Simulation summary

compound  space group  case  theory  calculated energy gap [eV]
Cr₃Pt₅  #123  -  HSE06  0.00
LaTlInAsSe₄  #10  -  PBEsol  0.00
LuSe₅  #63  under biaxial strain of +3% in the (010) plane  r2SCAN+D3(BJ)  0.00
CrSn2TaO8  Immm  -  HSE06  3.24